{"compound": "a-InZnO (In:Zn = 1:3)", "system": "Zn atom (neighbours O at 1.97, 1.98, 1.99 and 2.04 Å; H at 1.76 Å; nearest metal Zn at 2.77 Å; 1.76 Å from the defect) at interstitial H (charge 0; as H on metal; nearest metals Zn at 1.8 Å, Zn at 1.8 Å, Zn at 2.4 Å, Zn at 3.0 Å and Zn at 3.1 Å)", "method": "r²SCAN", "remark": "a learned potential made the glass; the structure isn't a minimum in HSE06; the isotropic part lacks core polarization; this form is never the stable one in HSE06", "⁶⁷Zn isotropic hyperfine parameter A_iso [MHz]": -52.3, "principal value of A(⁶⁷Zn) with the smallest magnitude [MHz]": -35.9, "intermediate-magnitude principal value of the ⁶⁷Zn hyperfine tensor [MHz]": -52.9, "⁶⁷Zn hyperfine coupling Azz (largest-magnitude principal value) [MHz]": -67.9}
{"compound": "amorphous oxide with a metal composition of In:Ga:Zn = 1:1:2", "system": "Zn atom (neighbours O at 1.95, 1.96, 2.00 and 2.14 Å; H at 1.67 Å; nearest metal Zn at 2.82 Å; 1.67 Å from the defect) at interstitial H (charge 0; as H on metal; nearest metals Zn at 1.7 Å, In at 2.2 Å, Zn at 2.4 Å, Zn at 2.6 Å and Zn at 3.2 Å)", "method": "LAK on r2SCAN geometries", "remark": "a learned potential made the glass; the structure isn't a minimum in HSE06; the isotropic part lacks core polarization; this form is never the stable one in HSE06", "⁶⁷Zn isotropic hyperfine parameter A_iso [MHz]": -48.3, "principal value of A(⁶⁷Zn) with the smallest magnitude [MHz]": -30.8, "intermediate-magnitude principal value of the ⁶⁷Zn hyperfine tensor [MHz]": -41.2, "⁶⁷Zn hyperfine coupling Azz (largest-magnitude principal value) [MHz]": -72.7}